formula  system  functional  remark  thickness above which it is more stable than the β (C2/m) phase (at that phase's density) [nm]
free film of α (corundum, R-3c) Ga2O3  bare, from bulk and surface energies alone  LDA on r2SCAN+rVV10 geometries  the same calculation in r2SCAN+rVV10 missed its lab check; probably wrong, as the bulk phases come out in the wrong order  28